Calculated properties

With r2SCAN+rVV10 on rev-vdW-DF2 geometries, we obtain for an ordered monolayer of the thiol C12H10S (R-SH → RS* + ½ H2, R = biphenyl-4-yl) on pristine Cu(100) (coverage 5.26 molecules nm⁻², 2 per surface cell) (remark: not checked against measurements) a work function of the uncoated surface of 4.66 eV.